According to r²SCAN + dilute-defect thermodynamics, off-center Si on the Lu site in LuSi (space group Cmcm) (remark: not checked against measurements) has an effective E_f of the defect in stoichiometric material at low T of 2.89 eV.

At the r²SCAN-D4//PBE0-D3(BJ) level, the gas-phase reaction CoCp(chd) + NH3 → Co(NH2)(chd) + CpH (chd: 1,3-cyclohexadiene) (remark: not checked against measurements; the saddle lies below the separated products; the products need a change of spin; the barrier from the reactants' complex may be much higher) shows an enthalpy of activation at 298 K (one step, relative to separated reactants) of 176.1 kJ mol⁻¹.